orthorhombic AuAg (Imma) / MACE-MPA-0 (machine-learned potential) / atomic volume 18.0 A^3/atom
tetragonal Zr₃NbCu₂ (P4/mmm) / rev-vdW-DF2 / DOS near EF (about ±0.4 eV) 1.170 states/eV per atom
trigonal InGa₅S₆ (P3m1), Pb_In, 1 in 4 / r²SCAN+rVV10 / energy of substitution 1.98 eV
HfIrAl2 (Cmcm), (010) surface, 19.1 Å film / PBEsol / WF 3.71 eV
(010)-oriented orthorhombic YAsS surface (Pnma), 5.7 Å film / PBEsol / average nearest-neighbor distance 2.628 Å / film thickness measured between the outermost atomic centers 3.811 Å / closest atom–atom distance 2.569 Å
trigonal RuCoCu₂Al₆ (P3m1) / PBEsol / frequency of the lowest Γ-point optical mode (negative values denote imaginary frequencies) 97.65 1/cm
(110)-oriented tetragonal FeCo₂Pt surface (P4mm), 7.4 Å film / HSE06 / DOS near EF (about ±0.2 eV) 0.237 states/eV per atom / spin polarisation of the electronic states near the Fermi level -25.41 % / largest on-site spin moment 3.366 μB
orthorhombic CoC₄N₂H₄Cl₂ (Cmmm), 2D sheet, 2 layers / HISS / theoretical band gap 3.29 eV
tetragonal Cs₂PoCl₂Br₄ (I4/mmm), Bi_Po, 1 in 4 / HSE06 / length of lattice vector a 7.878 Å / c lattice constant 11.22 Å / doped-site bond distance d_avg, averaged over the 6 nearest neighbours 2.710 Å / relative change in mean atomic volume -0.294 %
triclinic CuAgGeS₃ (P1) / PET-OMAD-S (machine-learned potential) / atomic volume 19.6 A^3/atom
Co2PtNi2Al5 (P4/mmm), (110) surface, 4.0 Å film / PBEsol / DOS near EF (about ±0.2 eV) 0.873 states/eV per atom
tetragonal BeAg₂SiSe₄ (I4̄), Zn_Ag (site 1 of 2), 1 in 10 / r2SCAN / theoretical widest band gap in the vicinity of the Fermi level 1.719 eV / theoretical electronic gap between occupied and empty levels 0.000 eV